Simulation summary

r2SCAN meta-GGA gives cubic scandium nickel antimonide (ScNi$_{2}$Sb) (space group Fm$\bar{3}$m) a volume of 14.9 Å³ per atom.
DFT (PBE) gives hexagonal Mg(OH)Br (space group P6$_{3}$mc) a net magnetic moment of 0.00 μB per atom.
r2SCAN+U predicts that TlMnF4 (space group C2/c) (remark: the magnetic order is undecided) has a largest atomic moment of 3.29 μB, a magnetisation of 0.51 T and a lead of parallel spins over the best other order of 0.0 meV per magnetic atom. As measured, TlMnF4 (phase not stated) has an ordered moment of 3.13 μB (for Mn, 1.34 K, neutron powder diffraction).
r2SCAN+rVV10 predicts that MnBe2P2 (space group P42/nmc) has a formation energy of -0.38 eV per atom.
r2SCAN meta-GGA gives tetragonal potassium thallium ruthenium fluoride (KTlRuF$_{6}$) (space group I$\bar{4}$m2) a spin polarisation of a current along its best direction of 0.0 %, a largest altermagnetic splitting of 0.00 eV and a mean altermagnetic splitting of 0.000 eV.
r2SCAN meta-GGA gives KVAs (space group P4/nmm) a net magnetic moment of 1.00 μB per atom.
r2SCAN+U gives cubic rubidium cobalt fluoride (RbCo$_{2}$F$_{6}$) (space group F$\bar{4}$3m) a formation energy of -2.42 eV per atom.
optB86b-vdW gives orthorhombic RhO(OH) (space group Pmn2$_{1}$) a computed band gap of 1.03 eV.
r2SCAN meta-GGA gives tetragonal Th$_{2}$USb$_{2}$As$_{3}$ (space group P4/nmm) a largest atomic moment of 2.35 μB and a size of the spin polarisation at Fermi level of 50 %.
r2SCAN+rVV10 predicts that trigonal AgTaSi$_{2}$Se$_{6}$ (space group P$\bar{3}$1c) has a volume of 23.9 Å³ per atom.
HSE06 hybrid DFT gives monoclinic cesium silver gold phosphide (Cs$_{3}$Ag$_{2}$AuP$_{2}$) (space group C2/m) a net magnetic moment of 0.00 μB per atom.
r2SCAN meta-GGA gives orthorhombic NaHgTlBi intermetallic (space group Pmmm) a formation energy of -0.15 eV per atom.
r2SCAN meta-GGA gives monoclinic CaB$_{2}$O$_{4}$ (space group C2/c) a shear modulus of 40 GPa and a Young's modulus of 104 GPa.
HSE06 hybrid DFT predicts that rhombohedral Cu$_{3}$BSe$_{3}$ (space group R3c) has a computed least direct gap of 1.71 eV.
r2SCAN+U+rVV10 gives orthorhombic manganese iodide (MnI$_{2}$) (space group Pna2$_{1}$) a density of 4.37 g/cm³. As measured, MnI2 (P-3m1) has a density of 5.01 g/cm³.
r2SCAN meta-GGA gives tetragonal thorium ruthenium iridium arsenide (ThRuIrAs$_{2}$) (space group P4/nmm) a density of 12.28 g/cm³, an energy above competing phases of -25 meV/atom, a cohesive energy of 5.91 eV/atom and a states at Fermi level of 0.49 per eV per atom.